Calculated properties

formula, system, method, remark, relative energy of the intermediate still holding the byproduct (separated reactants = 0) [eV]
non-crystalline SiO2 with 4.1 surface OH groups per square nanometer, "reaction [C2H3O2]* + MoO2Cl2 → Cl* + [C2H3O2]MoO2Cl at a full inhibitor layer of acetic acid (bound by AcOH + OH* → C2H3O2* + H2O; 3.4 per nm²), lateral cell area: 1.45 nm²", rev-vdW-DF2//r2SCAN+rVV10, not checked against measurements; one patch of a glass that a learned potential made; the by-product is still bonded; the slab has a lower form, 0.39